First-principles data

optB88-vdW predicts that WNbSSe3 [P3m1] has a density of states within about 0.2 eV of the Fermi energy of 0.524 states/eV per atom.
PBEsol+U predicts that sodium lutetium titanium oxide (NaLuTi2O6) [Amm2, orthorhombic] has a V/N of 11.5 Å³/atom.